{"compound": "orthorhombic HfTa3", "space_group": "Cmmm, No. 65", "system": "uniaxially strained by +3% along [001], zero transverse strain", "method": "WC", "calculated band gap [eV]": 0.0}
{"compound": "TiTaNb2N4", "space_group": "P3m1", "system": "+1.5% biaxial strain in the (0001) plane", "method": "PBEsol", "calculated band gap [eV]": 0.0}